Calculated properties

At the r2SCAN ΔSCF level, an O atom (of a hydroxyl; neighbours Ga at 1.90 Å (which has 4 O), Ga at 1.95 Å (5 O); H at 1.002 Å; 1.0 Å from the defect) at interstitial H (charge +1; as a hydroxyl; nearest metals Ga at 2.2 Å, Ga at 2.4 Å, Ga at 2.5 Å, In at 2.9 Å and Ga at 3.3 Å) in amorphous indium gallium oxide with an atomic In:Ga ratio of 1:2 (remark: a learned potential made the glass; without the cell's charged background, about 0.2 eV higher per unit of positive charge) shows a XPS chemical shift ΔEb of the O 1s level relative to its mean in the defect-free film of 1.45 eV.

At the harmonic transition-state theory on optB88-vdW//rev-vdW-DF2 level, Ta(N(CH3)2)5(NH3)(ads) → Ta(N(CH3)2)4(NH3)(ads) + N(CH3)2(ads) on the N-terminated ε-TaN(10-11) surface (remark: the same calculation in rev-vdW-DF2 missed its lab check on barriers) shows a log10 of the forward rate coefficient in s⁻¹ at 200 °C of 12.6, a log10 of the forward rate coefficient in s⁻¹ at 300 °C of 12.6, a log10 of the forward rate coefficient in s⁻¹ at 400 °C of 12.6 and a log10 kb (s⁻¹ per site, unit coverages) at 300 °C of -11.6.

At the r2SCAN on HSE06 geometries level, F on O's site next to Nb on Zr's site in monoclinic ZrO2 (space group P21/c) (charge 0, spin 1, on the O site with 3 Zr at a mean 2.09 Å, about C1 symmetry, nucleus: O with 3 Zr at 2.14 to 2.27 Å and 1 Nb at 2.28 Å, 2.28 Å from the atom with the most spin) (remark: in a test radical the isotropic part was over 25% off the all-electron value) shows an isotropic part of the ¹⁷O hyperfine tensor of -1.66 MHz and an axial component of the ¹⁷O hyperfine tensor, (A∥ − A_iso)/2 of 1.24 MHz.

According to LAK with a full core hole on r2SCAN geometries, an O atom (neighbours Ga at 1.94 Å (which has 4 O), Zn at 1.96 Å (4 O), Zn at 1.97 Å (4 O), Zn at 2.01 Å (3 O); 2.57 Å from the defect) at an O vacancy (charge +2; the missing O was bonded to 4 Zn; nearest metals Zn at 2.4 Å, Zn at 2.8 Å, Zn at 3.0 Å, Zn at 3.1 Å and Ga at 3.6 Å) in amorphous In-Ga-Zn oxide (In:Ga:Zn = 1:3:6) (1 eV broadening, energy scale calibrated to ZnO's measured peak) (remark: such values missed their lab check; a learned potential made the glass; includes a lasting rearrangement of the glass) has an oxygen K-edge photoabsorption onset (defined by σ reaching 0.25 Mb) of 532.33 eV, an intensity-weighted mean energy of the O K-edge absorption (528–548 eV) of 538.61 eV, a 1st peak energy in O K-XANES (of 4 peaks) of 533.9 eV, an O K-edge absorption peak energy (2nd of 4 peaks) of 535.5 eV, an energy of the 3rd of 4 peaks in the O K-edge XAS spectrum of 537.3 eV and an E_peak (O K-edge XAS, peak 4 of 4) of 543.8 eV.

According to optB86b-vdW, a bilayer of GaSe-type GaInSe2 (Se-In-Ga-Se from the bottom) on ZrSe2 in AbC BccB stacking (sites lettered from the bottom, anions in capitals, strained to a common lattice) (remark: not checked against measurements) has a vacuum-aligned VBM (upper-side vacuum) of -5.582 eV and a conduction band minimum relative to the top vacuum level of -5.004 eV.

At the G0W0@ωB97X-D3(BJ)//ωB97X-D3(BJ) level, gaseous WCl5(OtBu) (name: (tert-butoxo)pentachlorotungsten) (remark: not checked against measurements) shows a binding energy of occupied level 7 counted down from the HOMO, degenerate levels counted once of 13.3 eV, a binding energy of occupied level 8 counted down from the HOMO, degenerate levels counted once of 13.8 eV, a binding energy of occupied level 9 counted down from the HOMO, degenerate levels counted once of 14.1 eV, a binding energy of occupied level 10 counted down from the HOMO, degenerate levels counted once of 14.5 eV, a binding energy of occupied level 11 counted down from the HOMO, degenerate levels counted once of 14.7 eV and a binding energy of occupied level 12 counted down from the HOMO, degenerate levels counted once of 14.8 eV.

According to HSE, V_Si near the SiO2/Si0.25Ge0.75(001) interface (Si0.25Ge0.75 strain-relaxed) (8.0 Å from interface 1 on the Si0.25Ge0.75 side, at a site with 3 Ge and 1 Si nearest neighbours) (remark: one site in one model) has a net spin magnetic moment in charge state 0 of 0.00 μB and a d(Ge–Ge), shortest across the vacancy in the 0 charge state of 3.04 Å.

According to LAK on r2SCAN geometries, an O atom (bonded to 3 Ga at 1.85 to 1.93 Å) in amorphous indium gallium oxide with an atomic In:Ga ratio of 1:5 (pristine, quenched model 4) (remark: such values missed their lab check; a learned potential made the glass) has a ¹⁷O quadrupole coupling constant (C_Q) of 6.53 MHz.

At the rev-vdW-DF2 level, the reaction SiH3Cl* → SiH2Cl* + H* on Si-terminated PtSi(011) (axes b < a < c) precovered with 17.7 Pt per nm² (A = 1.58 nm²) (remark: not checked against measurements; an adsorbed state may be short-lived; it may split as it lands) shows a reaction energy with each species adsorbed separately of -1.29 eV.

At the PBEsol on HSE06 geometries level, a Cu atom occupying a Hf lattice site in hafnon (HfSiO4) (charge +1, spin 2, about C1 symmetry, nucleus: O with 1 Si at 1.63 Å, 1 Cu at 1.97 Å and 1 Hf at 2.28 Å, 1.97 Å from the atom with the most spin) (remark: a lower, rearranged state exists) shows an isotropic part of the ¹⁷O hyperfine tensor of -15.7 MHz, an axial component of the ¹⁷O hyperfine tensor, (A∥ − A_iso)/2 of -5.16 MHz and a net unpaired spin inside the atomic Voronoi polyhedron of 0.154 electrons.

According to HSE, antisite N on the B sublattice in cubic BN (charge +1, spin 1/2, about C3v symmetry, nucleus: B with 4 N at 1.51 to 1.57 Å, 1.51 Å from the atom with the most spin, mean of 3 alike) (remark: in a test radical the isotropic part was over 25% off the all-electron value) has a ¹¹B isotropic HFCC of -16.8 MHz and a dipolar hyperfine coupling T of ¹¹B (A∥ = a_iso + 2T) of 2.56 MHz.

According to HSEsol, the complex formed by a La atom occupying a Zr lattice site and an Y atom occupying a Zr lattice site in ZrSiO4 (space group No. 141) (charge-state-specific ground-state geometry) (remark: the supercell may bias an open shell's anisotropy; not checked against measurements) has a biaxial strain coefficient of the formation energy, (001) plane, tensile strain positive, charge state q = 0 of -396 meV/%, a strain derivative of the defect formation energy for uniaxial stress along [100] (tensile strain positive), charge state 0, minimum over defect orientations of -189 meV/% and a dE_f/dε for uniaxial stress ∥ [100] (ε > 0 in tension, q = 0, max. over orientations) of -185 meV/%.

According to rev-vdW-DF2, an ordered monolayer of the carboxylic acid C5H10O2 (R-COOH → RCOO* + H*, R = butyl, H* on a surface anion) on bare Cu2O(111) surface (3-molecule cell, 4.84 molecules/nm²) (remark: this kind of calculation missed its lab check; such changes were mostly too negative; a non-stoichiometric surface may be more stable; not every molecule is bonded to the surface; protons moved, so the layer isn't quite the equation's product; includes a rearrangement of the surface) has a work function change upon coating (vacuum level shift, no band bending) of -1.56 eV.

At the ωB97M-V//ωB97X-D3(BJ) level, gaseous IrF4I2 (remark: the doublet is spin-contaminated, so the true gap may be twice this; a species has a lower, rearranged form; strong spin-orbit coupling is left out) shows a doublet–quartet gap, E_doublet − E_quartet of 1.9 kJ mol⁻¹.

At the RPBE//rev-vdW-DF2 level, the reaction CH3OH* → CH3* + OH* on Ru(0001) precovered with 0.6 cymene per nm² (1.59 nm² cell, cymene: p-cymene) (remark: the clean surface's cell may differ in width) shows a difference in gas-referenced transition-state energy between the covered and clean surfaces (covered − clean) of 0.19 eV.

At the r2SCAN on HSE06 geometries level, Mg on Al's site next to Y on Al's site in wurtzite AlN (space group P63mc) (charge +1, spin 1, about C1 symmetry, nucleus: Al with 4 N at 1.86 to 1.90 Å, 3.31 Å from the atom with the most spin) (remark: the isotropic part lacks core polarization) shows an isotropic component of the aluminum-27 hyperfine interaction of -13.0 MHz and a ²⁷Al dipolar hyperfine coupling b (A∥ = a_iso + 2b) of 0.35 MHz.

At the ωB97M-V//ωB97X-D3(BJ) level, the gas-phase addition reaction of MoOCl3 with BCl3 giving Mo(BCl2O)Cl4 (remark: not checked against measurements) shows a doublet-path TS enthalpy at 298 K, elementary step 1 of 2, from separated reactants of 1.6 kJ mol⁻¹.

At the binary-encounter-Bethe (BEB) theory on G0W0 levels//ωB97X-D3(BJ) level, gaseous Sn(OAc)2 (name: bis(acetato)tin) (remark: not checked against measurements) shows an electron-impact ionisation rate coefficient for Maxwellian electrons at kT = 2 eV of 3.7e-16 m³/s, an electron-impact ionisation rate coefficient for Maxwellian electrons at kT = 3 eV of 3.2e-15 m³/s, an electron-impact ionisation rate coefficient for Maxwellian electrons at kT = 5 eV of 2.2e-14 m³/s and an electron-impact ionisation rate coefficient for Maxwellian electrons at kT = 10 eV of 1.2e-13 m³/s.

According to B3LYP-D4/C-PCM, the second transition state in the aqueous oxidation of the Si-H bond of Si(OH)-H on an edge of a ten-atom cage cut from silicon and capped with H, as on a (100) face (a cluster model of silicon) by ClO⁻ (3 further explicit waters, etchant at 1 mol/L, multistep oxidation; at this point: H-O forms, Si-H breaks and O-Cl breaks) has a length of the Si–H bond to the leaving group of 1.565 Å and an imag. freq. (abs. value) of 399 cm-1.

According to r2SCAN+rVV10, the band of the Si-O stretch of OH bonded to Si (mixed with the bend of OH bonded to Si; motion of the slab's own bonds; 9 modes per cell) at the reacting site before the step O-H* + Si(nPr)(OMe)3 → O-Si(nPr)(OMe)2* + MeOH on (101)-oriented alpha-cristobalite SiO2 with 4.9 Q3 Si-OH surface sites per nm² (simulation cell of 1.6 nm²) (remark: such values missed their lab check in r2SCAN+rVV10) has an ω_harm (intensity-weighted mean) of 920 cm-1 and a ν̃_harm with H replaced by ²H of 873 cm-1.

At the HSE06 on r2SCAN geometries level, an O atom (bonded to 1 In and 3 Zn; 3.89 Å from the defect) at interstitial H (charge +1; as a hydroxyl; nearest metals Zn at 2.2 Å, Zn at 2.3 Å, Zn at 2.4 Å, Zn at 2.5 Å and Zn at 2.6 Å) in amorphous indium zinc oxide with an atomic In:Zn ratio of 1:5 (remark: such values missed their lab check; a learned potential made the glass) shows a ¹⁷O quadrupole coupling constant (C_Q) of 2.44 MHz.

According to r2SCAN with a full core hole, an O atom (neighbours In at 2.13 Å (which has 5 O), In at 2.14 Å (5 O), In at 2.14 Å (5 O), In at 2.38 Å (6 O)) in amorphous indium zinc oxide with an atomic In:Zn ratio of 2:1 (no defects, quench no. 7, restructured to lower energy, spectral broadening 1 eV, energy calibration based on the experimental peak position of ZnO) (remark: such values missed their lab check; a learned potential made the glass) has an oxygen K-edge photoabsorption onset (defined by σ reaching 0.25 Mb) of 531.69 eV, an intensity-weighted mean energy of the O K-edge absorption (528–548 eV) of 538.24 eV, a 1st peak energy in O K-XANES (of 4 peaks) of 533.4 eV, an O K-edge absorption peak energy (2nd of 4 peaks) of 535.7 eV, an energy of the 3rd of 4 peaks in the O K-edge XAS spectrum of 537.7 eV and an E_peak (O K-edge XAS, peak 4 of 4) of 545.3 eV.

According to HSE06 on r2SCAN geometries, an extra Au atom in organosilicate glass (SiCOH) with one methyl group to each Si (charge +2, Fermi level at mid-gap, mean over cells' lowest sites) (remark: not checked against measurements; the glass is a bond-switching model) has a solution energy relative to a free Au atom of 3.73 eV.

According to RPBE, diffusion of silicon along the Σ3 (112)[1-10] symmetrical tilt grain boundary in face-centered cubic aluminum (remark: the same calculation in r2SCAN missed its lab check) has a relative energy of substitutional Si, referenced to the most stable Si state there of 0.00 eV, an energy of substitutional Si paired with an Al-site vacancy, relative to the lowest-energy Si state there of 0.41 eV and an energy of the Si interstitial/interstitialcy relative to the lowest-energy Si configuration there of 0.30 eV.